{"formula": "Cu3Au(111) on Ta2O5(111) (B-type pentoxide structure)", "xc": "r2SCAN+rVV10", "remark": "this method failed a lab check: a work of adhesion's change between two substrates", "interfacial work of separation [J/m2]": 0.83, "adhesion energy Wad (capped at twice the metal's surface energy) [J/m2]": 0.83, "contact angle (CA) [deg]": 119}
{"formula": "CuAu(101) on LaScO3(010) (orthorhombic perovskite structure)", "xc": "r2SCAN+rVV10", "interface spacing [Å]": 2.00}
{"formula": "monoclinic TaTe2(20-1)/orthorhombic Zr3AlN(021) junction", "xc": "r2SCAN+rVV10", "interfacial work of separation [J/m2]": 1.72, "shortest interatomic distance across the interface [Å]": 2.73, "contact potential difference [eV]": 0.86}
{"formula": "Rh(111) on IrO2(100) (rutile structure)", "xc": "r2SCAN+rVV10", "interfacial work of separation [J/m2]": 2.97, "adhesion energy Wad (capped at twice the metal's surface energy) [J/m2]": 2.97, "contact angle (CA) [deg]": 84, "interface spacing [Å]": 1.82}
{"formula": "tetragonal InGaSb2(100) [zincblende (110)] with a tetragonal Ni3P(110) overlayer", "xc": "r2SCAN+rVV10 with HSE06 band edges", "remark": "this method failed a lab check: a barrier's change between two metals on one substrate", "n-type SBH [eV]": -0.04, "p-type SBH [eV]": 0.15}
{"formula": "a-B0.8Si0.2O1.6 on a Si3Ge substrate", "xc": "dielectric-dependent PBE0", "remark": "a learned potential made the glass; this method failed its lab check", "calculated Eg (insulator) [eV]": 10.384}
{"formula": "film of Cr(110) on BeAl2O4(101)", "xc": "r2SCAN+rVV10", "remark": "this method failed a lab check: a work of adhesion's change between two substrates", "interfacial work of separation [J/m2]": 1.75, "adhesion energy Wad (capped at twice the metal's surface energy) [J/m2]": 1.75, "contact angle (CA) [deg]": 116}
{"formula": "hexagonal Hf5Si3(0001)/InSe(0001) (P63/mmc) junction", "xc": "r2SCAN+rVV10", "shortest interatomic distance across the interface [Å]": 2.58, "interface dipole potential [eV]": -2.02}
{"formula": "tetragonal ZnSnAs2(100) with a MgCu2-type NdPt2(100) overlayer", "xc": "r2SCAN+rVV10 with HSE06 band edges", "remark": "this method failed a lab check: a barrier's change between two metals on one substrate; 4f levels left out", "n-type SBH [eV]": 0.20, "p-type SBH [eV]": 0.44}
{"formula": "film of In(101) on MgWO4(−111)", "xc": "r2SCAN+rVV10 with HSE06 band edges", "n-type SBH [eV]": 0.58}
{"formula": "I-42d CuAlSe2(110) on P-4m2 Ga2AsP(112) [zincblende (110)], fit 2", "xc": "r2SCAN+rVV10 with HSE06 band edges", "remark": "not checked against measurements", "valence-band offset (CuAlSe2 minus Ga2AsP) [eV]": -0.50, "conduction-band offset (CuAlSe2 minus Ga2AsP) [eV]": 0.05}
{"formula": "P21/m ZrS3(001) on R-3m YOF(0001)", "xc": "r2SCAN+rVV10 with HSE06 band edges", "valence-band offset (ZrS3 minus YOF) [eV]": 0.88, "conduction-band offset (ZrS3 minus YOF) [eV]": -3.81}
{"formula": "TiSb2 on top of SiGe(001)", "xc": "r2SCAN meta-GGA", "interfacial energy γ [J/m2]": 1.03}
{"formula": "hexagonal close-packed Os(10-10)/hexagonal PtSn(10-10) junction", "xc": "r2SCAN+rVV10", "interfacial work of separation [J/m2]": 3.35, "shortest interatomic distance across the interface [Å]": 2.71, "contact potential difference [eV]": 0.71}
{"formula": "In0.5625Al0.25Ga0.1875As/In0.3125Ga0.6875As0.4375Sb0.5625 on GaSb(001)", "xc": "HSE06 with spin–orbit coupling", "conduction-band offset (In0.3125Ga0.6875As0.4375Sb0.5625 minus In0.5625Al0.25Ga0.1875As) [eV]": 0.090, "valence-band offset (In0.5625Al0.25Ga0.1875As minus In0.3125Ga0.6875As0.4375Sb0.5625) [eV]": -0.391, "calculated band gap Eg of In0.5625Al0.25Ga0.1875As [eV]": 0.560, "calculated band gap Eg of In0.3125Ga0.6875As0.4375Sb0.5625 [eV]": 0.259}
{"formula": "amorphous Sc0.8Ta0.2O1.7 on Ge", "xc": "r2SCAN with hybrid band edges", "remark": "a learned potential made the glass; this method failed its lab check", "conduction-edge offset (Sc0.8Ta0.2O1.7 relative to Ge) [eV]": 2.511, "valence-edge offset (barrier for holes) [eV]": 2.648}